Calculated properties

DFT-LDA predicts that pyrophanite (manganese titanate) in R$\bar{3}$, No. 148 (remark: not the ground state) has a net magnetic moment μ of 1.00 Bohr magnetons per atom.
DFT (PBE) predicts that Fe$_2$PtNi in Cmmm, No. 65 (-1% uniaxial strain parallel to [001]) has a net magnetic moment μ of 1.61 Bohr magnetons per atom.
DFT (PBEsol) predicts that CaMn2PAs in P3m1 has a net magnetic moment μ of 0.01 Bohr magnetons per atom.
DFT (PBEsol) gives FePtPdNi in Cmmm, No. 65 ((001) biaxial strain, ε = +1.5%) a net magnetic moment μ of 1.07 Bohr magnetons per atom.
rVV10 gives scacchite (manganese(II) chloride) in R$\bar{3}$m, No. 166 (remark: not the ground state) a net magnetic moment μ of 1.67 Bohr magnetons per atom.
PBE+U gives GdPd$_2$Ga in Pnma, No. 62 a net magnetic moment μ of 1.81 Bohr magnetons per atom.
PBE+U gives Eu$_2$Co$_{12}$P$_7$ in P$\bar{6}$, No. 174 a net magnetic moment μ of 0.84 Bohr magnetons per atom.
PBE+D3(BJ) predicts that ScSe$_{2}$Te$_{2}$V in P$\bar{6}$m2 (+2% equibiaxial strain in (0001), other strain components zero) has a net magnetic moment μ of 0.15 Bohr magnetons per atom.